Calculated properties

At the harmonic transition-state theory on rev-vdW-DF2 level, CH2NH2(a) → CH2(a) + NH2(a) at the Si-terminated NbSi2(10-12) surface (remark: this method missed its lab check on barriers) shows a 200 °C forward rate constant, log10(k/s⁻¹) of 0.9, a 300 °C forward rate constant, log10(k/s⁻¹) of 3.2, a 400 °C forward rate constant, log10(k/s⁻¹) of 4.8 and a log10(k_rev/s⁻¹) at 300 °C, per site at unit coverages of -6.1.
According to scalar-relativistic MP2, an isolated neutral Mg–Sr atom pair (lowest electronic state found, relative to the separate atoms) (remark: not checked against measurements) has an interaction energy at a separation of 0.25 Å of 5413.0 eV, an interaction energy at a separation of 0.3 Å of 3533.4 eV, an interaction energy at a separation of 0.35 Å of 2412.2 eV, an interaction energy at a separation of 0.4 Å of 1719.5 eV, an interaction energy at a separation of 0.45 Å of 1271.0 eV and an interaction energy at a separation of 0.5 Å of 959.5 eV.
According to r2SCAN+rVV10, an orthorhombic (Pca2_1) Hf0.5Zr0.5O2(111) ferroelectric capacitor with Ru(0001) electrodes at zero bias (8 cation planes thick, ordered alloy, hcp Ru strained to fit the film, abrupt single-domain model, polarization counted from cubic fluorite, at the interface that the polarization points away from) (remark: not checked against measurements) has an O(film)–Ru(electrode) contacts per unit interface area of 11.0 per nm², a shortest contact distance between film O and electrode Ru atoms of 1.98 Å, an average O(film)–Ru(electrode) contact distance of 2.18 Å, a Zr(film)–Ru(electrode) contacts per unit interface area of 17.7 per nm², a shortest contact distance between film Zr and electrode Ru atoms of 2.96 Å and an average Zr(film)–Ru(electrode) contact distance of 3.44 Å.
At the r2SCAN on HSE06 geometries level, silicon-site zirconium complexed with a vacancy on the silicon sublattice (Zr_Si–V_Si) in α-quartz O2Si (charge -1, spin 1/2, about C1 symmetry, nucleus: O with 1 O at 1.32 Å and 1 Si at 1.71 Å, 1.32 Å from the atom with the most spin) shows a ¹⁷O nuclear quadrupole coupling e²Qq/h of -13.6 MHz and an atomic spin population (Voronoi partitioning) of 0.303 electrons.
At the HSE06 ΔSCF on r2SCAN+rVV10 geometries level, a Si atom (bonded to 3 Cl and Si; one of 2 alike) of intact adsorbed Si2Cl6 on bare alpha-Al2O3 (0001) (coverage 0.73 per nm²) (remark: its lab check passed, but had no case like this; at best metastable, as a reacted form is lower) shows a Si 2p3/2 core ionization energy (relative to the vacuum level of the surface with no adsorbate, calibrated using one experimental peak) of 109.33 eV.
According to RPBE//rev-vdW-DF2, Al(Me-amd)(CH3) adsorbed on Cu(111) (Me-amd: N,N'-dimethylacetamidinate) (remark: the same calculation in rev-vdW-DF2 missed its lab check) has a formation energy relative to Al(s), CH4(g), NH3(g) and H2(g) of 4.94 eV.
According to B3LYP-D4/C-PCM with no outer waters, aqueous [Zn(SO4)(OH)(H2O)4]⁻ (octahedral, singlet, ligand bound by 1 sulfuryl O; ligand, in any protonation state: sulfate) has a bond length r(O-H) at the H bearing the most positive charge of 0.971 Å, a vibrational zero-point energy of 332.9 kJ/mol and a coordination number of Zn of 6.
According to HSE06, Zn on Si's site in beta-Si3N4 [P63/m] (charge -2) (remark: its small supercell probably lowers the symmetry) has a separation between the zinc atom and each of its 3 nearest nitrogen atoms of 1.93 Å, a k_stretch(Zn–N) for the 3 nearest N atoms of 9.2 eV/Å², a Zn–N distance (4th nearest N atom) of 1.94 Å and a Zn–N stretching force constant for the 4th nearest N atom of 8.6 eV/Å².